Within RPBE//rev-vdW-DF2, the reaction CC(O)CCO* → CC(C)O* + CO* on Ir(100) is found to have a forward barrier Ea,fwd, referenced to the adsorbed reactant of 0.42 eV.

Within r2SCAN+rVV10//rev-vdW-DF2, the reaction H2* → 2 H* on Si-terminated CoSi2(111) precovered with 10.8 H per nm² (1.12 nm² cell) (remark: the same calculation in rev-vdW-DF2 missed its lab check on clean surfaces' barriers) is found to have a forward barrier Ea,fwd, referenced to the adsorbed reactant of 0.80 eV, an activation barrier for the back reaction starting from separately adsorbed products of 1.42 eV and a transition-state energy relative to the gas-phase reactant of 0.75 eV.